Ge2As2Te5 in P-3m1 / r2SCAN with spin-orbit coupling / E_inv (r2SCAN, negative for inverted bands): 0.26 eV